* tetragonal LaCuN in #131: r2SCAN volume 17.2 Å³/atom
* trigonal Cs$_{2}$LiIrCl$_{6}$ in #164: PBEsol (remark: doubtful) electron effective mass 1.56 m_e
* VNi6Sn in P4/mmm: BEEF-vdW formation energy -0.20 eV/atom
* rhombohedral Au$_{2}$SiSb in #166, keeping the Au$_{2}$GeSb lattice: r2SCAN+SOC density of states within about 0.2 eV of the Fermi level 0.417 states/eV per atom, mean Fermi velocity 10.01 10⁵ m/s
* orthorhombic CoPtAl$_{2}$ in #26: r2SCAN electron-phonon coupling constant λ 0.333, electrons' mean free path at 300 K 7.092 nm
* Cs2Rb2K3NaS4 in Fmm2: r2SCAN lattice constant a 10.06 Å, lattice constant b 10.07 Å, lattice constant c 15.98 Å, density 2.892 g/cm³, mean distance to the nearest neighbour 3.127 Å
* 10H-ZnS in #186, (0001) plane strained biaxially by -2.4%, remaining dimensions unchanged: HSE06 calculated band gap 3.57 eV [measured: unstrained ZnS (sphalerite, F-43m): band gap 3.6 eV]
* trigonal TaMo$_{3}$N$_{4}$ in #164: LDA density of states within about 0.2 eV of the Fermi level 0.356 states/eV per atom
* orthorhombic Al$_{2}$PSb in #26, -1% (001) biaxial strain: r2SCAN volume 24.3 Å³/atom
* Cu3AgCl4 in I-42m, +1.6% biaxial strain in the (001) plane, other dimensions held: HSEsol (remark: without LO-TO splitting) highest zone-center phonon 231 cm-1
* orthorhombic CdZn$_{3}$Se$_{3}$Te in #25, uniaxial strain ∥ [010]: -1.2%: LDA energy relative to the unstrained cell 0.802 meV/atom, uniaxial stress, positive in tension -0.876 GPa
* rhombohedral YOBr in #166: r2SCAN+D3(BJ)-ATM calculated smallest direct gap 4.697 eV